Simulation summary

N interface diffusion at the Ir(111) ∥ TaN(0001) CSL interface (WC-type TaN, Ta termination), matched at 16:13 surface cells, rotated by 13.9°, TaN strained by 2.7% and 2.7% by DFT-PBEsol (remark: the same calculation in r2SCAN missed its lab check; an idealized interface) → N interstitial migration barrier along [1̄01] 1.85 eV, N interstitial migration barrier along [12̄1] 1.85 eV
Si(001) with an overlayer of SiO₂ (model 3), Si atom (bonded to 4 Si at 2.45 to 2.50 Å; 1.7 Å from the defect's centre; 3.4 Å into the Si from the interface) at a Si vacancy with added H (charge -1; 3.0 Å into the Si from the interface) in a stack by HSE06 ΔSCF (remark: atoms' shifts narrowly missed their lab check; one small model of the interface; atoms move off their sites; the frozen core made Si's shifts 12% too large in test molecules) → Si 2p core-level shift relative to the same atom in the defect-free structure -0.20 eV
short-circuited TiN(111)/Hf₀.₅Zr₀.₅O₂(001)/TiN(111) capacitor with a polar Pca2_1 film and Ti-terminated electrodes, 8 cation planes thick, ordered alloy, rock-salt TiN strained to fit the film, abrupt single-domain model, polarization counted from cubic fluorite, with Nb in place of the metal of the electrode's first plane at its top interface by r2SCAN+rVV10 (remark: not checked against measurements; such voltages were far off in lab checks, mostly with the wrong sign) → built-in potential at zero displacement field (top minus bottom electron barrier) 0.69 V
non-crystalline Ga-Zn oxide of metal composition Ga:Zn = 2:1, O atom (bonded to 1 Ga and 2 Zn; 3.00 Å from the defect) at interstitial H (charge -1; as a hydroxyl; nearest metals Ga at 2.5 Å, Zn at 2.5 Å, Zn at 2.5 Å, Ga at 3.0 Å and Ga at 3.0 Å) by LAK on r2SCAN geometries (remark: such values missed their lab check; a learned potential made the glass; metals trap two of the electrons; includes a lasting rearrangement of the glass) → ¹⁷O quadrupole coupling C_Q (eQV_zz/h) -4.17 MHz
RuAl (space group Pm-3m), randomly placed Ar atoms on Ru sites, 6.1 per 100 lattice sites, or 12% of the Ru sites, atoms at rest, averaged over directions by r2SCAN + Kubo-Greenwood on PBEsol geometries (remark: many defects may have changed form on relaxing) → ρ_res 146 μΩ-cm, ratio of residual resistivity ρ_0 to defect content 24 μΩ cm per % of sites
ordered Hf₀.₅Zr₀.₅O₂ (space group Pc), W dopant on a Hf site (W_Hf), polar orthorhombic phase, Hf and Zr in alternate (001) planes, charge -2, spin 1, about C1 symmetry, nucleus: Zr with 7 O at 2.06 to 2.33 Å and 1 W at 2.87 Å, 2.87 Å from the atom with the most spin by DD-PBE0 on HSE06 geometries (remark: hardly checked against measurements for such a metal; this charge is never the stable one; the isotropic part is numerically unsure by about 3 MHz; the isotropic part lacks core polarization) → isotropic hyperfine parameter a for zirconium-91 0.07 MHz
TiO₂ (structure type α-PbO₂) with S-for-O substitution at a level of 1 S per 16 f.u., stress-free, space group P1 by r2SCAN+rVV10 (remark: not checked against measurements; the α-PbO2-type cell's phonons weren't tested) → min(a, b, c) 4.596 Å, length of the intermediate cell axis 4.904 Å, lattice constant along the longest crystallographic axis 5.532 Å, V_f.u. 31.15 Å^3, maximum displacement from an ideal lattice site 0.39 Å
amorphous HfO₂ with 6.7 F atoms/nm², C atom (bonded to 3 H and In, and to Hf of the surface) of intact adsorbed InMe3, coverage 0.84 per nm² by r2SCAN on r2SCAN+rVV10 geometries (remark: one small patch, and a learned potential made the glass; the surface is metastable, as it has a lower form) → ground-state q_Bader(C) -0.49 e, final-state Bader charge of C, including the core-hole charge -1.24 e, ΔN_Bader of the adsorbate (core-hole state minus ground state, overestimates charge transfer) 0.15
orthorhombic Mo1 N1 (space group Pnma), phosphorus trapped by the nitrogen vacancy by DFT-r2SCAN (remark: not checked against measurements; the small cell strains the interstitial, raising its energy) → base-10 logarithm of the number of vacancies per host atom needed to bind half of the phosphorus atoms at 100 °C -58.9, base-10 logarithm of the number of vacancies per host atom needed to bind half of the phosphorus atoms at 400 °C -32.5, base-10 logarithm of the number of vacancies per host atom needed to bind half of the phosphorus atoms at 800 °C -20.3
wurtzite GaN, complex formed by a F dopant on a N site and a Be dopant on a Ga site (F_N–Be_Ga), charge +1, Cs symmetry, atom: the defect's F, with 3 Ga and 1 Be as neighbours by DFT-r2SCAN → highest local vibrational mode (LVM) frequency with only this atom allowed to move 277 cm⁻¹, Einstein wavenumber along the intermediate principal axis (all other atoms fixed) 264 cm⁻¹, Einstein wavenumber along the softest principal axis (all other atoms fixed) 222 cm⁻¹
amorphous InGaZnO_x (In/Ga/Zn molar ratio 2/1/2), nearest metal to an H on metal at an O vacancy holding one H (charge -1; with two electrons trapped on metals) by r2SCAN ΔSCF (remark: not checked against measurements; a learned potential made the glass; some sites may ionize in a larger cell; most sites are probably less stable than at charge +1) → 1σ spread of the Zn 2p core-level binding-energy shift over 7 sites where that atom is Zn 0.18 eV
•O=Al2 center near the interface of a-Al₂O₃ with single-layer WSe₂, 1.3 Å into the amorphous Al2O3 from interface 1, total charge 0, reaction: O-H + H′2 → O-H′ + HH′ by HISS (remark: one path at one site in one model; not checked against measurements) → E(initial) w.r.t. isolated passivated site (q = 0) + gas-phase H₂ 0.48 eV, energy of the activated complex (ref. charge-neutral passivated site alone and free H₂) 1.45 eV, final-state energy E_FS measured from the neutral passivated site and gas-phase H₂ at infinite separation 0.49 eV
α-cristobalite SiO2(101) with 4.9 single silanols per nm², reaction O-Al(iBu)2* → O-AlH(iBu)* + Me2C=CH2 (β-hydride elimination; following O-H* + Al(iBu)3 → O-Al(iBu)2* + isobutane; the grafted Al is bonded to one O and one OH of the surface), 1.63 nm² cell by r2SCAN+rVV10 (remark: not checked against measurements) → reaction energy ΔE with the products at infinite separation 2.11 eV, reaction energy to the separated products, at the best site found 1.24 eV, surface reaction energy before desorption of the gaseous product 1.20 eV, desorption energy of the gas-phase product 0.91 eV
amorphous InGaZnO₄ cooled from the melt at 3 K/ps, In atom (neighbours O at 2.05, 2.07, 2.18, 2.29 and 2.31 Å; nearest metal Ga at 3.11 Å; 2.08 Å from the defect) at an O vacancy holding one H (charge 0; as H on metal; the missing O was bonded to 1 In, 1 Ga and 2 Zn; nearest metals Ga at 2.0 Å, In at 2.1 Å, Zn at 2.1 Å, Ga at 2.9 Å and Zn at 3.3 Å) by HSE06 on r2SCAN geometries (remark: not checked against measurements; a learned potential made the glass; this method's Ga and In couplings were 30 to 70% too small in two measured radicals; the isotropic part lacks core polarization; this form is never the stable one in HSE06) → isotropic hyperfine interaction with the indium-115 nucleus 711 MHz, principal ¹¹⁵In hyperfine coupling constant of least magnitude 664 MHz, middle eigenvalue of the In-115 hyperfine matrix (ordered by magnitude) 669 MHz, strongest principal hyperfine coupling to the indium-115 nucleus 798 MHz
F-43m AlAs containing 6.8×10²⁰ cm⁻³ of Be_Al defects (3.12% of Al sites), periodic array of neutral dopants, at the undoped r2SCAN lattice by DFT-r2SCAN (remark: not checked against measurements) → average linear lattice strain if the cell were allowed to relax -0.244 %, linear lattice strain per unit dopant concentration -3.58 Å^3, calculated band gap change due to dopant-induced lattice strain alone -0.011 eV
hafnon (HfSiO₄), Ti interstitial defect (Tiᵢ), in the lowest form on its migration path by DFT-HSE06 (remark: depends on the cell's size; a rival form or path lies close; not checked against measurements) → P_min (q = +4, E_F at VBM), lowest principal value of the elastic dipole tensor P_ij (P > 0 for expansion) 15.9 eV, elastic dipole tensor, middle principal component, q = +4, E_F at VBM, positive if the defect expands the lattice 23.9 eV, highest principal component of the elastic dipole tensor, P_max (charge state +4, Fermi level at the valence band maximum, positive for expansion of the host) 28.2 eV
surface-bound NH₂ on the (100) facet of iridium, 1.19 nm² cell by RPBE//rev-vdW-DF2 → average formation energy per adsorbate at a coverage of 10.1 nm⁻², relative to gas-phase NH₃ and H₂ 0.11 eV, average formation energy per adsorbate at a coverage of 11.8 nm⁻², relative to gas-phase NH₃ and H₂ 0.29 eV, average formation energy per adsorbate at a coverage of 13.4 nm⁻², relative to gas-phase NH₃ and H₂ 0.44 eV
Zr dopant in an asymmetrical Σ9 [11̄0] (111)/(1̄1̄5) tilt grain boundary of FCC Cu, substituting for Cu 3.4 Å from the boundary plane, one solute atom per 1.00 nm² by DFT-r2SCAN (remark: this method missed its lab check) → solute binding energy relative to a substitutional site in bulk Cu, negative if bound -0.43 eV
interstitial H near the interface of Al2O3 on In-terminated InAs(001), 0.1 Å into the amorphous Al2O3 from interface 2, the lower cation-terminated (001) face of InAs against Al2O3, bonded to 1 O at charge +1, bonded to 1 O at charge -1 by HISS (remark: one site in one model; shallow levels aren't counted; includes a wider rearrangement of the stack) → lowest-energy charge state over the entire InAs bandgap 1 e
the reaction Rh(EtCp)(chd)* → Rh(EtCp)* + chd* on Rh(211) precovered with 1.1 (EtCp) per nm², 1.78 nm² cell, chd: 1,3-cyclohexadiene by rev-vdW-DF2 (remark: DFT didn't follow the whole path) → rhodium-carbon distance in the activated complex (bond being broken) 2.81 Å, magnitude of the imaginary vibrational wavenumber at the saddle point, slab kept rigid 30 cm⁻¹, net atomic Bader charges summed over the adsorbate in the transition state -0.28 e, E_ZPE(TS) − E_ZPE(IS) -0.04 eV
cubic Si (space group Fd3̄m), ruthenium replacing silicon at the Shockley partial of 30° character, Burgers vector 1/6⟨112⟩, line along ⟨110⟩, glide plane (111), core structure: glide set, with its core atoms paired along the line, one defect per 15.4 Å of line by DFT-r2SCAN → Ru nearest-neighbour distance at the dislocation core (q = 0) 2.28 Å, Löwdin charge on Ru at the dislocation core in charge state 0 0.09 e, distance from the dislocation core center to the most stable site, q = 0 0.8 Å, excess Voronoi cell volume in the defect-free core at its preferred segregation site (charge state 0) 1.9 %
zinc blende ZnSe, complex formed by a Se vacancy defect and a N dopant on a Se site (Vac_Se–N_Se), charge +1, atom: Se with 4 Zn at 2.37 to 2.50 Å, 4.0 Å from the defect by r2SCAN ΔSCF (remark: such values missed their lab check, which had only other elements) → change in selenium 3d binding energy from its perfect-crystal value 0.53 eV, initial-state Se 3d binding-energy shift with respect to the pristine crystal 0.52 eV, final-state contribution to the Se 3d core-level shift relative to the perfect crystal 0.01 eV
C vacancy near the interface of nitrided SiO₂ on the polar faces of 4H-SiC, 3.8 Å into the 4H-SiC from interface 1, the Si face, (0001), of 4H-SiC against nitrided SiO2, at a site bonded to 4 Si by TASK (remark: one site in one model; a metastable level in HSE06; the same calculation in HSE06 missed its lab check) → 0/-1 trap level above the valence band edge of 4H-SiC 2.35 eV, -1/-2 trap level above the valence band edge of 4H-SiC 2.02 eV
amorphous In-Zn oxide (In:Zn = 5:1), O atom (bonded to 3 In and 1 Zn at 2.06 to 2.27 Å), defect-free, quenched sample 6 by r2SCAN with semicore states (remark: such values missed their lab check; a learned potential made the glass) → ¹⁷O quadrupole coupling C_Q (eQV_zz/h) -0.84 MHz